Calculated properties

tetragonal YB2C2 (P4/mbm); r2SCAN+rVV10; net magnetization 0.00 μ_B/atom